* CH3O(ads) on PhEt/Mo(321) (PhEt coverage 1.2 nm⁻²), 1.67 nm² cell, PhEt: ethylbenzene: rev-vdW-DF2 (remark: this method missed its lab check on clean surfaces; the clean surface's cell may differ in width) coverage-induced change in adsorption energy from the clean surface (positive if weaker) 0.02 eV